Simulation summary

r2SCAN+rVV10 predicts that a bilayer of GaSe-type GaInSe2 (Se-Ga-In-Se from the bottom) on ZrSe2 with its upper layer shifted 5/6 of the cell's long diagonal from AbC CbbC stacking (labels start at the bottom plane, anions in upper case, common lattice imposed by strain, AbC AccA falls at 1/3) (remark: not checked against measurements) has an energy relative to AbC AccA stacking of 51.56 meV per unit cell, an interlayer separation measured between the facing planes of atoms of 3.549 Å and a ΔV (top vacuum − bottom vacuum) of -195.5 mV.